DFT results

| formula | symmetry | system | theory | remark | magnetization M [μ_B/atom] |
|---|---|---|---|---|---|
| trigonal SrRuAlO₆ (112̄0) | P312 | 10.0 Å film | r²SCAN | - | 0.11 |
| tetragonal Mg₂TiAu₃ | P4/mmm | - | LDA | - | 0.12 |
| monoclinic Fe₈Ni₂InGa₃ | Pm | - | PBEsol | - | 1.22 |
| NaTbS2 | R-3m | (11-20) surface, 4.0 Å film | PBEsol | - | 1.50 |
| monoclinic CuAgSn₂Zn₂Mn₂Se₈ | C2 | - | OFR2 | - | 0.53 |
| tetragonal Nb₅Cr₄Fe | P4/mmm | - | HSE06 | - | 0.35 |
| hexagonal URhSn | P6̄2m | - | PBEsol+SOC | - | 0.60 |
| MnBeSe2 | P-4m2 | - | PBEsol+SOC | - | 1.25 |
| orthorhombic ZrMoO₄ | Cmmm | - | PBEsol+SOC | - | 0.33 |
| NpH2 | Fm-3m | - | LDA | not the ground state | 1.24 |
| rhombohedral PdNiF₆ (112̄0) | R3̄ | 9.8 Å film | HSE06 | - | 0.25 |
| NpPd2Ge2 | I4/mmm | - | LDA | - | 0.76 |